| Formula | Space group | Case | Functional | Result |
|---|---|---|---|---|
| Cd4Se3Te | P3m1 | - | r2SCAN meta-GGA | shear modulus (Hill average) 14.48 GPa; Young's modulus (Hill average) 39.45 GPa; elastic constant C11 68.32 GPa; elastic constant C12 40.34 GPa; elastic constant C13 34.01 GPa |
| niobium tungsten boride NbWB4 | P-6m2 | - | PET-OMat-S (machine-learned potential) | volume 9.6 Å³ per atom |
| GeSi5N8 | I-4 | under uniaxial strain of +0.75% in the [110] direction | HSE06@PBE | calculated band gap 5.21 eV |
| HgV2P4O14 | P-1 | -1% biaxial strain in the (010) plane | AM05 | largest spin moment on one atom 1.474 μB |